We ran HISS+SOC on the (100) surface of MgHgTe2 (space group Pmn21) (6.9 Å film) and found that its calculated band gap is 2.4 eV. We ran hybrid DFT (HSE06) on TaNbW4 (space group P-3m1) and found that its calculated band gap is 0.0 eV. When orthorhombic Ba1 O3 Ru1 (space group Imma) is calculated with DFT-PBEsol, the calculated band gap is 0.0 eV. When tetragonal Al1 Cu2 In1 Te4 (space group I-4) is calculated with hybrid DFT (HSE06), the calculated band gap is 1.6 eV. When trigonal Ca1 Si2 Sr1 Zn2(11-20) (space group P-3m1) (8.4 Å thick film) is calculated with hybrid DFT (HSE06), the calculated band gap is 0.8 eV. We ran hybrid DFT (HSE06) on monoclinic C2 Hf3 P2 Zr3 (space group Cm) and found that its calculated band gap is 0.0 eV. We ran HSE06+D3 on a sheet of CdI2-type SiS2 (space group P-3m1) (2 layers) and found that its calculated band gap is 2.3 eV. We ran HSE12 on trigonal ordered AlAs₀.₅Sb₀.₅ (space group P3m1) and found that its calculated band gap is 1.4 eV.